compound	symmetry	functional	remark	formation energy [eV per atom]	experimental value
Mg2HfZn3	P4/mmm	LDA	-	-0.14	-
MgZr2Ge	P4/mmm, No. 123	LDA	-	-0.36	-
ordered Mg0.5Hg0.5Se	I-42d, No. 122	PET-OMat-S (machine-learned potential)	-	-0.71	-
Cu2TlAlSe2S2	P1, No. 1	rev-vdW-DF2	doubtful: it includes the strain energy of another functional's geometry	-0.50	-
CoNiZnSi	F-43m, No. 216	PBEsol	-	-0.39	-
Ti2CSi	Imm2	r2SCAN+rVV10+SOC	-	-0.52	-
MgSeO4	I-4	HSE06	-	-1.47	MgSeO4 (phase not stated): formation enthalpy -968.51 kJ/mol (298 K)
HfNiSi	P4/nmm	N12	-	-1.04	-